Tl3Y2CrSe6 (C2/m, no. 12) | r²SCAN+rVV10 | magnetization M 0.00 μ_B/atom
CaV2O4 (P21/m) | HSE06 | theoretical energy band gap 2.67 eV [measured: CaV2O4 (calcium ferrite type, Pnma): optical gap 0.07 eV (polycrystal, onset of interband conductivity, optical conductivity)]